formula	symmetry	method	formation energy [eV per atom]
sodium barium arsenide NaBaAs	P-62m	r²SCAN	-1.08